Simulation summary

[DFT-LDA] MgSn5O6 [No. 99], +3% (001) biaxial strain: calculated smallest direct gap = 1.436 eV
[vdW-DF2] VRuSi [No. 216]: density of states within about 0.2 eV of the Fermi level = 1.498 states/eV per atom, mean Fermi velocity = 2.284 10⁵ m/s
[DFT (PBE)] MoGeSi [No. 107]: lowest optical phonon at the zone centre (negative if imaginary) = 192.2 cm⁻¹
[MACE-MPA-0 (machine-learned potential)] TiVO4 [No. 119], -1% (110) biaxial strain: energy relative to the unstrained cell = 1.485 meV/atom, mean in-plane stress, positive in tension = -2.062 GPa